First-principles data

compound & symmetry & theory & density of states at the Fermi level [per eV per atom] \\
\hline
Sr$_{2}$Au$_{7}$Ga$_{12}$ & P$\bar{3}$ & r²SCAN & 0.33 \\
Co$_{2}$Rh$_{3}$Pt$_{2}$ & Cmmm & r²SCAN & 0.98 \\
Zr6RuZn5 & Cmmm & r²SCAN & 0.22 \\
YPtZn11 & C2/m & r²SCAN & 0.32 \\
Na$_{2}$U$_{2}$HfS$_{6}$ & C2/m & r²SCAN & 0.071 \\
CsCl-type LaAg & - & r²SCAN & 0.75 \\
ordered Hf$_{0.25}$Zr$_{0.75}$Al$_{2}$ & R3m & r²SCAN & 0.20 \\
La$_{3}$Ni$_{4}$Cu$_{2}$ & C2/m & r²SCAN & 0.64 \\
Ni$_{4}$S & P$\bar{4}$2$_{1}$c & r²SCAN & 0.72 \\
Zr3MoAl8 & R3m & r²SCAN & 0.36 \\
Pd$_{2}$RhSb & F$\bar{4}$3m & r²SCAN & 0.57 \\
LaIrPN & P4/nmm & r²SCAN & 0.21 \\
BaInSn$_{2}$ & Pnma & r²SCAN & 0.35 \\
Dy$_{4}$RhIn & F$\bar{4}$3m & r²SCAN & 0.51 \\
Ti4Se5S & C2/m & r²SCAN & 0.40 \\
ZrBe & Cmcm & r²SCAN & 0.72 \\